First-principles data

At the HSE06 on r2SCAN geometries level, an O atom (bonded to 1 In, 1 Ga and 2 Zn; 2.72 Å from the defect) at an O vacancy holding two H (charge +2; as one H on metal and a hydroxyl; the missing O was bonded to 1 In and 2 Ga; nearest metals Ga at 1.9 Å, Ga at 2.1 Å, In at 2.3 Å, Zn at 2.9 Å and Zn at 3.1 Å) in amorphous InGaZnO4 (remark: such values missed their lab check; a learned potential made the glass; includes a lasting rearrangement of the glass) shows a ¹⁷O quadrupole coupling constant (C_Q) of -2.43 MHz.